{"formula": "Na2CdHfO4", "sg": "P2/m", "xc": "r²SCAN", "effective mass of electrons [mₑ]": 0.39}
{"formula": "Cs2GeOSeS", "sg": "C2/m", "xc": "r2SCAN+rVV10", "effective mass of electrons [mₑ]": 0.46}
{"formula": "CsScGeS3", "sg": "P21/m", "xc": "r2SCAN+rVV10", "effective mass of electrons [mₑ]": 0.54}
{"formula": "SrTi(AsO4)2", "sg": "C2/m", "xc": "r²SCAN", "effective mass of electrons [mₑ]": 1.70}
{"formula": "C3H4N2S", "sg": "Pbca", "xc": "r2SCAN+rVV10", "effective mass of electrons [mₑ]": 2.90}
{"formula": "K2VO2F3", "sg": "Pnma", "xc": "r²SCAN", "effective mass of electrons [mₑ]": 13.00}
{"formula": "Pb2MnSnBr8", "sg": "P2/m", "xc": "r2SCAN+U+rVV10", "effective mass of electrons [mₑ]": 1.10}
{"formula": "BaFeBr4", "sg": "I4122", "xc": "r2SCAN+U+rVV10", "effective mass of electrons [mₑ]": 37.00}
{"formula": "ThHSI", "sg": "R3m", "xc": "r2SCAN+rVV10", "effective mass of electrons [mₑ]": 1.80}
{"formula": "Sc2SnSe4", "sg": "Fd-3m", "xc": "r2SCAN+rVV10", "effective mass of electrons [mₑ]": 0.74}
{"formula": "C8H2Cl2O4Zn", "sg": "P2_1/c", "xc": "r2SCAN+rVV10", "effective mass of electrons [mₑ]": 4.50}
{"formula": "SrWON2", "sg": "Pca2_1", "xc": "r²SCAN", "effective mass of electrons [mₑ]": 0.82}